Calculated properties

Task: estimate the DFT-r2SCAN result for LaAgSb2 [P4/nmm] (remark: −1.32 eV on another face).
Answer: r2SCAN-calculated oxygen adsorption energy ΔE_O -0.513 eV